Simulation summary

Ag3Cu2F7 (space group I4/mmm) by r²SCAN (remark: has imaginary modes; without LO-TO splitting) → top optical phonon 507 cm⁻¹
Sr8V6O19 (space group C2) by r2SCAN+U (remark: without LO-TO splitting) → top optical phonon 875 cm⁻¹